[r2SCAN] P1 Pd5 Ta1 (P4/mmm, no. 123): electric field gradient Vzz at Ta = 8.05 ×10²¹ V/m², EFG asymmetry parameter η at the Ta site = 0.00, Ta quadrupolar coupling magnitude = 617 MHz, highest-frequency Ta NQR line = 132 MHz, electric field gradient Vzz at P = 4.38 ×10²¹ V/m², EFG asymmetry parameter η at the P site = 0.00
[r2SCAN] Co1 Cu1 Pt2 (P4/mmm, no. 123): shear modulus = 90.6 GPa, elastic modulus (E) = 239 GPa, Poisson's ratio (μ) = 0.32, density = 15.9 g cm⁻³, bulk modulus = 222 GPa, universal anisotropy factor AU = 0.75
[r2SCAN+rVV10] Cr1 Cs2 Se3 (Cmcm, no. 63): electric field gradient Vzz at Cs = 5.96 ×10²¹ V/m², EFG asymmetry parameter η at the Cs site = 0.76, Cs quadrupolar coupling magnitude = 0.494 MHz, highest-frequency Cs NQR line = 0.099 MHz, electric field gradient Vzz at Cr = 5.38 ×10²¹ V/m², EFG asymmetry parameter η at the Cr site = 0.19
[r2SCAN] C2 Pu1 W1 (Pnma, no. 62): stiffness coefficient c11 = 423 GPa, stiffness coefficient c12 = 121 GPa, stiffness coefficient c13 = 144 GPa, stiffness coefficient c22 = 301 GPa, stiffness coefficient c23 = 150 GPa, stiffness coefficient c33 = 411 GPa